Calculated properties

| crystal | symmetry | functional | volume per atom [Å³/atom] |
|---|---|---|---|
| Ga2TiMg | P4/mmm | MS2 | 16 |